| formula | symmetry | system | theory | remark | result |
|---|---|---|---|---|---|
| Y2CuS2Te2O14 | P-1 | Se substituting for S, 1 in 6 | r2SCAN+rVV10 | - | net spin magnetic moment per cell 3 μB; maximum spin magnetic moment on a single atom 0.700 μB |
| tetragonal FeGa3 | P42/mnm, tetragonal | sulfur at the gallium position (3-fold site), 1 in 24 | GGA-PBEsol | doubtful: the moment doesn't fit the electron count, so bands are partly filled on this k-mesh | net spin magnetic moment per cell 0.704 μB; maximum spin magnetic moment on a single atom 0.223 μB |
| MgAl2Se3S | Cm | - | GGA-PBEsol | doubtful | reciprocal of the direction-averaged inverse hole effective mass 0.696 m₀ |
| cubic Li9NS3 | Pm-3m, cubic | neutral lithium vacancy (8-fold site), 52-atom cell, from the pure elements | LDA | doubtful: it includes the strain energy of another functional's geometry | E_form 2.0 eV |
| FrY2F7 | Cmmm | neutral Y interstitial, 30-atom cell | HSE | - | maximum atomic displacement in the host lattice 0.544 angstrom |
| Sc2Zn2Sn | - | (100) film, about 10 Å thick (on the ordered crystal's own axes), with Y for the outermost Sc | GGA-PBEsol | - | DOS within ~0.2 eV of EF 0.712 states/eV per atom |
| Pt3TeS2Se3 | Cm | neutral S-on-Se antisite (site 3 of 3), 27-atom cell, from the pure elements | rev-vdW-DF2 | doubtful: it includes the strain energy of another functional's geometry | E_form -0.2 eV |
| tetragonal NbNiAl2(110) slab | P4/mmm, tetragonal | 6.0 Å film | r2SCAN+rVV10 | - | work function 4.6 eV |
| orthorhombic AgCuIn2Sn2S8 | Imm2, orthorhombic | neutral tin self-interstitial, 28-atom cell | HSE | - | theoretical energy gap between occupied and unoccupied states 0.000 eV |
| YAgSSe | R-3m | - | r²SCAN | - | lattice parameter along the a axis 4.401 angstrom; lattice constant c 33.41 angstrom; ρ_calc 5.473 g/cm^3; ⟨dNN⟩ 2.698 angstrom; smallest interatomic separation 2.668 angstrom |
| In4PAsSb2 | P3m1 | Te substituting for As, 1 in 4 | HSE | doubtful: it includes the strain energy of another functional's geometry | ΔE_sub 0.3 eV |
| monoclinic Nb6Mo5Ge | C2/m, monoclinic | tungsten at the molybdenum position (site 3 of 3), 1 in 10 | HSE | - | ΔE_sub 0.3 eV |
| tetragonal ordered Hf0.5Ti1.5P(100) slab | I4mm, tetragonal | 3.6 Å film | r²SCAN | - | ⟨dNN⟩ 2.497 angstrom; film thickness (nucleus to nucleus) 2.165 angstrom; smallest interatomic separation 2.379 angstrom |
| LaFe2Si | - | (11-20) film, about 8 Å thick (on the ordered crystal's own axes), with Os for the outermost Fe | r²SCAN | - | magnetic moment 0.6 μB per atom |
| monoclinic Li11PbNb4O16 | P2, monoclinic | - | SCAN | - | theoretical largest energy gap near the Fermi level 1.043 eV; theoretical energy gap between occupied and unoccupied states 0.845 eV |
| rhombohedral ordered In0.5Ga0.5P0.25Sb0.75 | R-3m, rhombohedral | - | r²SCAN | - | DOS within ~0.4 eV of EF 0.470 states/eV per atom |